DFT results

We ran r2SCAN shifted to the HSE06 gap on Hf4EuLa3O14 (R-3m, no. 166) and found that its refractive index at 589 nm (across c) is 2.00 and its refractive index at 589 nm (along c) is 1.98.